r²SCAN+rVV10 predicts that a Zn atom (in CH3Zn; bonded to C, and to Ge of the surface) of reacted ZnMe2 (split into CH3Zn (on Ge) and CH3 (on Si)) on Si<sub>0.5</sub>Ge<sub>0.5</sub>(100)-(2×1) slab whose dimer atoms each carry one H (surface coverage 0.82 nm⁻²) (remark: one random arrangement of the alloy; other products may be lower) has a length of the Zn–C bond of 1.92 angstrom, a d(Zn–Ge_surf) of 2.36 angstrom and a height along the surface normal, measured from the adsorbate-free slab's topmost heavy atom of 2.4 angstrom.